DFT results

- tetragonal Ir2TiAl (I4/mmm): r2SCAN meta-GGA pressure coefficient of the highest-frequency mode 2.3 cm-1/GPa, −∂ln ν/∂ln V for the topmost phonon mode 1.69, minimum mode Grüneisen parameter for frequencies at or above 50 cm-1 1.69, bulk modulus 251 GPa
- Cu(AsF6)F (Imma): r2SCAN meta-GGA pressure coefficient of the highest-frequency mode 0.3 cm-1/GPa, −∂ln ν/∂ln V for the topmost phonon mode 0.00, bulk modulus 9.9 GPa
- cubic indium germanate: r2SCAN meta-GGA pressure coefficient of the highest-frequency mode 5.2 cm-1/GPa, −∂ln ν/∂ln V for the topmost phonon mode 1.45, minimum mode Grüneisen parameter for frequencies at or above 50 cm-1 0.6, bulk modulus 229 GPa
- chalcopyrite magnesium silicon arsenide: r2SCAN meta-GGA pressure coefficient of the highest-frequency mode 6.7 cm-1/GPa, −∂ln ν/∂ln V for the topmost phonon mode 1.11, minimum mode Grüneisen parameter for frequencies at or above 50 cm-1 -1.4, bulk modulus 65 GPa